{"compound": "rhombohedral Zr2CrAl3", "space_group": "R-3m, no. 166", "method": "r²SCAN", "enthalpy of formation [eV/atom]": -0.5}
{"compound": "orthorhombic SrHgS2", "space_group": "Pnnm, no. 58", "method": "r²SCAN", "B0 [GPa]": 32}
{"compound": "rhombohedral Ti2Mo4CoAl(0001) surface", "space_group": "R-3m, no. 166", "method": "r²SCAN", "γ_surf [J/m²]": 2.7}
{"compound": "monoclinic CuNi40IrTe32", "space_group": "Pm, no. 6", "method": "r²SCAN", "cell volume per atom [A^3/atom]": 19}
{"compound": "cubic Ba4Sr3LaIr4Ta4O24(1 1 0) surface", "space_group": "P-43m, no. 215", "method": "r²SCAN", "γ_surf [J/m²]": 1.2}
{"compound": "tetragonal Ba3Zn2Sc2As2O5", "space_group": "I4/mmm, no. 139", "method": "HSE06", "calculated energy gap [eV]": 1.2}
{"compound": "orthorhombic LuGe2", "space_group": "Cmmm, no. 65", "method": "r²SCAN", "average energy of a set of vacancies [eV]": 1.37}
{"compound": "rhombohedral LaBi7Fe6(BO3)14", "space_group": "R-3, no. 148", "method": "HSE06", "cell volume per atom [A^3/atom]": 11}
{"compound": "triclinic Ba18Y11Mo6SbO54", "space_group": "P-1, no. 2", "method": "r²SCAN", "remark": "the magnetic order is undecided", "magnetic moment per atom [μ_B/atom]": 0.0}
{"compound": "MgSnI4", "space_group": "Imma", "method": "r²SCAN", "r2SCAN high-frequency relative permittivity": 4.74}
{"compound": "ScCo2Zn", "space_group": "Fm-3m", "method": "r²SCAN", "density [g/cm^3]": 7.05, "E_coh [eV/atom]": 3.82, "Fermi-level density of states [per eV per atom]": 0.608}
{"compound": "orthorhombic TaNi5", "space_group": "Cmmm, no. 65", "method": "r²SCAN", "B0 [GPa]": 234}